A C atom (in C8H10O2Ru; bonded to O and Ru; C-O 1.20 Å, C-Ru 1.84 Å) of the adsorbed product of the step Ru(dmbd)(CO)3 → Ru(dmbd)(CO)2* + CO* (dmbd = 2,3-dimethylbutadiene) on bare (100) face of TiN (adsorbed at a surface density of 0.86 × 10¹⁴ per cm²) was studied in PBEsol ΔSCF on r2SCAN+rVV10 geometries (remark: not checked against measurements; the product may have lower forms), where its C 1s core-level shift (CLS), vacuum-referenced by adding the adsorbate-free surface's work function, from the C with bonded neighbors O and Ru in gaseous Ru(dmbd)(CO)3 equals -4.32 eV. Within PBEsol ΔSCF on r2SCAN+rVV10 geometries, a C atom (in C4H10Ga; bonded to 2 H, C and Ga, and to W of the surface) of reacted GaEt3 (split into C4H10Ga (on W) and C2H5 (on W)) on adsorbate-free W (110) facet (adsorbed at a surface density of 0.88 × 10¹⁴ per cm²) (remark: not checked against measurements; other products may be lower) is found to have a core-level C 1s binding-energy shift (relative to C bonded to 2 H, C and Ga in gaseous GaEt3, after adding the adsorbate-free surface's work function) of -0.93 eV. Within PBEsol ΔSCF on r2SCAN+rVV10 geometries, a C atom (in C4H10N; bonded to 3 H and C; one of 3 alike) of reacted SiH2(NHtBu)2 (split into C4H12NSi (on Hf and O) and C4H10N (on Hf)) on bare m-HfO2(-111) surface (adsorbed at a surface density of 0.76 × 10¹⁴ per cm²) (remark: not checked against measurements; other products may be lower) is found to have a core-level C 1s binding-energy shift (relative to C bonded to 3 H and C in gaseous SiH2(NHtBu)2) of -0.21 eV. Within r2SCAN ΔSCF on r2SCAN+rVV10 geometries, a C atom (in C2H6N; bonded to 3 H and N; one of 2 alike) of the adsorbed product of the step Hf(NMe2)4 → Hf(NMe2)3* + NMe2* on bare m-ZrO2(-111) surface (adsorbed at a surface density of 0.75 × 10¹⁴ per cm²) (remark: not checked against measurements; the product may have lower forms) is found to have a C 1s ΔBE (ref.: C bound to 3 H and 1 N in gaseous Hf[N(CH3)2]4) of -1.20 eV, a C 1s BE shift due to initial-state effects, relative to C with bonds to 3 H and N in Hf(NMe2)4 vapor of -0.06 eV and a core-hole screening contribution to the C 1s core-level shift with respect to C bound to 3 H and N in gas-phase TDMAH of -1.14 eV. A C atom (bonded to 3 H and C; one of 3 alike) of intact adsorbed dicobalt hexacarbonyl tert-butylacetylene on Ir(111) with a quarter monolayer of O adsorbed at fcc hollows in a (2×2) pattern (adsorbed at a surface density of 0.98 × 10¹⁴ per cm²) was studied in RPBE ΔSCF on r2SCAN+rVV10 geometries (remark: not checked against measurements; at best metastable, as a reacted form is lower), where its core-level C 1s binding-energy shift (relative to C bonded to 3 H and C in gaseous CCTBA, after adding the adsorbate-free surface's work function) equals -1.01 eV. Within PBEsol ΔSCF on r2SCAN geometries, the C_Si–N_C complex in 4H-SiC [P6_3mc] (4H polytype, charge +1, on the Si site with 4 C at 1.88 to 1.89 Å and the C site with 4 Si at 1.88 to 1.90 Å, atom: C with 3 C at 1.53 Å, part of the defect) (remark: such values missed their lab check; less sure, as charge may have moved towards the hole) is found to have a C 1s core-level shift with respect to the site-averaged pristine bulk value of 3.47 eV. Within RPBE ΔSCF on r2SCAN+rVV10 geometries, a C atom (bonded to 2 C, and to 3 Mo of the surface; one of 2 alike) of intact adsorbed 3-hexyne on bare Mo(110) (coverage 0.89 per nm²) (remark: not checked against measurements) is found to have a core-level C 1s binding-energy shift (relative to C bonded to 2 C in gaseous hexyne, after adding the adsorbate-free surface's work function) of -1.36 eV. A C atom (bonded to 3 C, and to Ti of the surface) of intact adsorbed Pt(MeCp)Me3 on pristine C54 TiSi2(001) (adsorbed at a surface density of 0.64 × 10¹⁴ per cm²) was studied in PBEsol ΔSCF on r2SCAN+rVV10 geometries (remark: not checked against measurements; the thin slab distorts; the surface is metastable, as it has a lower form; partly dissociated, with a bond stretched by over 18%; at best metastable, as a reacted form is lower), where its core-level C 1s binding-energy shift (relative to C bonded to 3 C and Pt in gaseous Pt(MeCp)Me3, after adding the adsorbate-free surface's work function) equals -2.35 eV. A C atom (in C2H5; bonded to 2 H and C, and to 3 Co of the surface) of reacted AlEt3 (split into C4H10Al (on Co) and C2H5 (on Co)) on adsorbate-free Co (0001) facet (adsorbed at a surface density of 1.19 × 10¹⁴ per cm²) was studied in PBEsol ΔSCF on r2SCAN+rVV10 geometries (remark: not checked against measurements; other products may be lower), where its core-level C 1s binding-energy shift (relative to C bonded to 2 H, C and Al in gaseous AlEt3, after adding the adsorbate-free surface's work function) equals -0.07 eV. Within r2SCAN ΔSCF on HSE06 geometries, a C atom (bonded to 1 C at 1.69 Å and 3 Si at 1.90 to 1.91 Å; 0.0 Å from the defect's centre; at the interface at the Si face (0001) of 4H-SiC) at a C dangling bond (backed by three Si, a C adatom over a second-layer C) (charge +1; at the interface at the Si face (0001) of 4H-SiC) in a stack of SiO2 on the polar faces of 4H-SiC (model 2) (remark: atoms' shifts narrowly missed their lab check; one small model of the interface) is found to have a C 1s binding energy shift with respect to the average in the interior of defect-free 4H-SiC of 2.17 eV. A C atom (bonded to 3 H and N) of intact adsorbed HNEtMe on bare NiAl(110) (coverage 1.08 per nm²) was studied in PBEsol ΔSCF on r2SCAN+rVV10 geometries (remark: not checked against measurements; the hole is probably overscreened in this small cell), where its core-level C 1s binding-energy shift (relative to C bonded to 3 H and N in gaseous HNEtMe, after adding the adsorbate-free surface's work function) equals -0.55 eV. Within RPBE ΔSCF on r2SCAN+rVV10 geometries, a C atom (bonded to F and 2 C; one of 2 alike) of intact adsorbed hexafluorobutadiene on adsorbate-free (111) surface of CoSi2 with Si/Co/Si as its top three atomic layers (adsorbed at a surface density of 0.91 × 10¹⁴ per cm²) (remark: not checked against measurements; at best metastable, as a reacted form is lower) is found to have a core-level C 1s binding-energy shift (relative to C bonded to 2 C and F in gaseous C4F6, after adding the adsorbate-free surface's work function) of -2.72 eV. A C atom (in C7H10HfN; bonded to 2 H, N and Hf) of the adsorbed product of the step O-Hf(C5H5)(NMe2)2* → O-Hf(C5H5)(NMeCH2)* + HNMe2 (earlier: HfCp(NMe2)3 binds at O-H and loses NMe2 as HNMe2) on low-cristobalite SiO2 (101) facet terminated by single silanols at 4.9/nm² (adsorbed at a surface density of 0.61 × 10¹⁴ per cm²) was studied in PBEsol ΔSCF on r2SCAN+rVV10 geometries (remark: not checked against measurements; the product may have lower forms), where its C 1s BE shift with respect to C attached to 3 H and one N in the free CpHf(NMe2)3 molecule equals -1.83 eV. A C atom (bonded to 3 H and C; 2.7 Å above the adsorbate-free surface's top heavy atom) of intact adsorbed Ru(EtCp)2 on pristine α-Al2O3(0001) (adsorbed at a surface density of 0.73 × 10¹⁴ per cm²) was studied in r2SCAN ΔSCF on r2SCAN+rVV10 geometries (remark: not checked against measurements), where its core-level C 1s binding-energy shift (relative to C bonded to 3 H and C in gaseous Ru(EtCp)2) equals 0.39 eV, its initial-state part of the C 1s shift (relative to C bonded to 3 H and C in gaseous Ru(EtCp)2) equals 1.46 eV and its final-state (screening) part of the C 1s shift (relative to C bonded to 3 H and C in gaseous Ru(EtCp)2) equals -1.07 eV. Within HSE06 ΔSCF on r2SCAN geometries, the W_C defect in C [Fd-3m] (charge +2, atom: C with 4 C at 1.52 to 1.63 Å and 1 W at 2.18 Å, 2.2 Å from the defect) (remark: such values missed their lab check) is found to have a C 1s binding energy shift with respect to the pristine bulk of 2.57 eV. A C atom (bonded to 3 H and C) of intact adsorbed acetic acid on bare GaN(10-10) (coverage 1.01 per nm²) was studied in r2SCAN ΔSCF on r2SCAN+rVV10 geometries (remark: not checked against measurements; at best metastable, as a reacted form is lower), where its C 1s core-electron binding energy shift (ΔCEBE) relative to C bound to 3 H and C in an isolated AcOH molecule equals -2.66 eV, its ΔBE_initial-state(C 1s) vs. C bonded to 3 H and C in AcOH(g) equals -0.93 eV and its final-state contribution to the C 1s core-level shift relative to C bonded to 3 H and C in gas-phase AcOH equals -1.73 eV.